First-principles data

Crystal  Method  Remark  Result
Ba0.5Pb0.5HfO3/LaSc0.5In0.5O3 heterojunction grown on Ca0.5Pb0.5ZrO3(001)  a dielectric-dependent hybrid + SOC  -  valence band offset (Ba0.5Pb0.5HfO3 relative to LaSc0.5In0.5O3) 0.312 eV; calculated bandgap of Ba0.5Pb0.5HfO3 4.043 eV; calculated bandgap of LaSc0.5In0.5O3 6.402 eV
TiIr3 (100) (Pm-3m)/BaWO4 (001) (I41/a) junction  r2SCAN+rVV10  -  shortest film–substrate distance 1.98 Å; dipole potential step across the interface 1.09 eV
Sn (110) (I41/amd)/SrN6 (011) (Fddd)  r2SCAN+rVV10 with HSE06 band edges  this method failed a lab check: a barrier's change between two metals on one substrate  Schottky barrier Φn 2.22 eV; Schottky barrier Φp 2.69 eV
AgGaS2 (101) (I-42d)/MgSiAs2 (101) (I-42d) heterostructure, fit 2  r2SCAN+rVV10 with dielectric-dependent hybrid r2SCAN band edges  this method missed its lab check  valence band offset (AgGaS2 relative to MgSiAs2) -0.43 eV; conduction band offset (AgGaS2 relative to MgSiAs2) 0.25 eV
Pt3Sn (111)/antifluorite-type Li2O (111) interface  r2SCAN+rVV10 with HSE06 band edges  -  Schottky barrier Φn 5.12 eV
AgMg(110) on MgO(001) (rock salt structure)  r2SCAN+rVV10  -  interfacial distance 2.68 Å
Zn (0001)/lithiophosphate-type Li3PO4 (110) interface  r2SCAN+rVV10  this method failed a lab check: a work of adhesion's change between two substrates  interfacial work of separation 0.40 J/m^2; W_adh (upper limit 2 × metal surface energy) 0.40 J/m^2; contact angle (CA) 108 degrees
RuSi (110) (P213)/LaAlO3 (110) (Pm-3m) heterostructure  r2SCAN+rVV10 with HSE06 band edges  -  valence band offset (RuSi relative to LaAlO3) 3.62 eV; conduction band offset (RuSi relative to LaAlO3) -0.55 eV
Y2C/ZnTe (110) interface  r2SCAN with HSE06 band edges  this method failed its lab check  Schottky barrier Φn 0.59 eV; Schottky barrier Φp 1.36 eV
Bi4Ge3O12 (110) (I-43d)/SrMg2N2 (10-11) (P-3m1) heterostructure  r2SCAN+rVV10 with HSE06 band edges  -  valence band offset (Bi4Ge3O12 relative to SrMg2N2) -1.96 eV
MnBi (10-10) (P63/mmc)/ZrCoBi (110) (F-43m)  r2SCAN+rVV10 with HSE06 band edges  this method failed a lab check: a barrier's change between two metals on one substrate  Schottky barrier Φn 0.68 eV; Schottky barrier Φp 0.61 eV
La (111)/BN (0001) (layered boron nitride type) interface  r2SCAN+rVV10  this method failed its lab check  interfacial work of separation 0.31 J/m^2; W_adh (upper limit 2 × metal surface energy) 0.31 J/m^2; contact angle (CA) 129 degrees
Co(0001) on Mo2C(110) (ζ-Fe2N structure)  r2SCAN+rVV10  this method failed its lab check  interfacial work of separation 3.87 J/m^2; W_adh (upper limit 2 × metal surface energy) 3.87 J/m^2; contact angle (CA) 59 degrees
InP (110) (F-43m)/CdGeAs2 (110) (I-42d) heterostructure  r2SCAN+rVV10 with HSE06 band edges  not checked against measurements  valence band offset (InP relative to CdGeAs2) -0.48 eV; conduction band offset (InP relative to CdGeAs2) 0.45 eV
Ge/MgS0.9375Te0.0625 heterojunction grown on Ge(110)  HSE06 + SOC  this method failed a lab check: barrier for electrons  conduction band offset (MgS0.9375Te0.0625 relative to Ge) 0.462 eV
CoPb/a-SiO2  r2SCAN  a learned potential made the glass  effective work function 3.942 eV; work function of the separated electrode 3.901 eV; unrelaxed Wad 0.056 J/m^2
NbPd3 (001) (I4/mmm)/TiPtGe (100) (F-43m) junction  r2SCAN+rVV10  this method failed a lab check: work of separation  interfacial work of separation 3.50 J/m^2
a-SiO0.8N0.8–4H-SiC interface  r2SCAN with hybrid band edges  a learned potential made the glass  valence band offset (4H-SiC relative to SiO0.8N0.8) 0.931 eV
PtTe (0001) (R-3m)/CaPdF6 (01-12) (R-3)  r2SCAN+rVV10 with HSE06 band edges  this method failed a lab check: a barrier's change between two metals on one substrate  Schottky barrier Φn 0.68 eV; Schottky barrier Φp 3.75 eV
CdSe (100) (F-43m)/InP (100) (F-43m) heterostructure, fit 2  HSE06  -  valence band offset (CdSe relative to InP) -0.16 eV
ZnTe (110) (F-43m)/AgAlTe2 (110) (I-42d) heterostructure, fit 2  HSE06  this method missed its lab check  valence band offset (ZnTe relative to AgAlTe2) -0.14 eV; conduction band offset (ZnTe relative to AgAlTe2) -0.07 eV
Si3N4 (0001) (P63/m)/CoSi2 (111) (Fm-3m) junction  r2SCAN+rVV10  an idealized interface; this method failed its lab check  inverse interface capacitance (electronic response only) 0.4 m²/F; clamped-ion EOT penalty 0.1 Å
PbBrF (001) (P4/nmm)/HfO2 (001) (P42/nmc) heterostructure  r2SCAN+rVV10 with HSE06 band edges  -  valence band offset (PbBrF relative to HfO2) 1.30 eV
Pd3Ni on amorphous HfO2  r2SCAN  a learned potential made the glass; this method failed a lab check: effective work function on HfO₂  effective work function 4.782 eV
Pnma PtSi(100) on I4/m Zr5Te4(110)  r2SCAN+rVV10  -  interfacial work of separation 1.48 J/m^2; shortest film–substrate distance 2.58 Å; ΔΦ (PtSi relative to Zr5Te4) 1.52 eV
Pnma SrY2O4(001) on I4/mmm Ca4Bi2O(001)  r2SCAN+rVV10  -  interfacial work of separation 0.95 J/m^2; shortest film–substrate distance 2.34 Å; dipole potential step across the interface -0.83 eV
La0.5Bi0.5GaO3/Sr0.5Ca0.5TiO3 on La0.5Bi0.5GaO3(001)  a dielectric-dependent hybrid + SOC  -  valence band offset (La0.5Bi0.5GaO3 relative to Sr0.5Ca0.5TiO3) 0.432 eV; calculated bandgap of La0.5Bi0.5GaO3 4.082 eV; calculated bandgap of Sr0.5Ca0.5TiO3 3.629 eV
Fd-3m LaMg2(110) on I-42d AgInS2(101)  r2SCAN+rVV10 with HSE06 band edges  this method failed a lab check: a barrier's change between two metals on one substrate  Schottky barrier Φn -0.12 eV; Schottky barrier Φp 1.57 eV
CaSnO3 (100) (Pnma)/Na2O (110) (Fm-3m) junction  r2SCAN+rVV10  -  interfacial work of separation 1.88 J/m^2; shortest film–substrate distance 2.09 Å; dipole potential step across the interface 2.49 eV
Fm-3m NiSi2(111) on R-3m Bi2Te3(0001)  r2SCAN+rVV10  this method failed a lab check: work of separation  interfacial work of separation 0.43 J/m^2
Ta (100) (Im-3m)/PbTe (100) (Fm-3m) junction  r2SCAN+rVV10  this method failed a lab check: work of separation  interfacial work of separation 2.30 J/m^2
Co2Si/4H-SiC (000-1) interface  r2SCAN  -  interface energy 2.00 J/m^2